Simulation summary

SiSn (space group F-43m), uniaxially strained by +1% along [111]
functional: DFT-PBE
atomic volume: 28 Å³ per atom

rutile titanium dioxide (space group P4₂/mnm), uniaxially strained by +4.5% along [110]
functional: DFT-HSE06
theoretical bandgap: 3.3 eV
lab value: unstrained TiO2 (rutile, P42/mnm): band gap 3.0 eV